Al5NAs4 (space group Cm), (010) surface, 7.7 Å film; r2SCAN+D4; conduction band minimum below the vacuum level: 3.94 eV
Rb₂AgNbS₄ (space group Fddd), (010) face, 10.1 Å slab; HSE06; conduction band minimum below the vacuum level: 3.11 eV
LiMgBN₂ (space group I4̄m2), (100) face, 7.6 Å slab; r2SCAN; conduction band minimum below the vacuum level: 2.04 eV
rutile SnO₂, (101) face, 13.3 Å slab; vdW-DF-cx; conduction band minimum below the vacuum level: 6.46 eV; vs expt.: SnO2 (P42/mnm): electron affinity 4.8 eV
SrBi2O6 (space group P-31m), (11-20) surface, 5.6 Å film; PBEsol; conduction band minimum below the vacuum level: 6.25 eV
InSnTe (space group R-3m), sheet, 1 layer; rev-vdW-DF2; conduction band minimum below the vacuum level: 4.78 eV
SrCaO4 (space group C2/m), (010) surface, 4.7 Å film; r2SCAN; conduction band minimum below the vacuum level: 0.88 eV
BaAl₂S₄ (space group I422), (100) face, 3.8 Å slab; HSE06; conduction band minimum below the vacuum level: 2.55 eV